DFT results

Formula	Space group	Functional	Result	experiment
RbNi2CoO6	P-31m	r2SCAN+U	ΔE_f -1.15 eV/atom	-
NaSrP	P-62m	r2SCAN	total magnetic moment per atom 0.00 Bohr magnetons per atom	-
Rb2ZrSnTe4	Ama2	r2SCAN+rVV10	decomposition energy ΔE_d (compound minus competing phases) 39 meV atom⁻¹	-
LiBeGe	P4/nmm	r2SCAN	ΔE_f -0.12 eV/atom	-
NaZn4P3	R-3m, no. 166	HSE06	theoretical minimum direct band gap 1.60 eV	-
Sr3Sc2O5I2	I213	r2SCAN+rVV10, averaged at 300 K	average effective mass of holes 2.15 m₀	-
rhombohedral Bi2Se3	R-3m	PBEsol	ΔE_f -0.38 eV/atom	formation enthalpy = -0.2901 eV/atom
SrPd9Bi2P3	P6_3/mmc, no. 194	r2SCAN	total magnetic moment per atom 0.00 Bohr magnetons per atom	-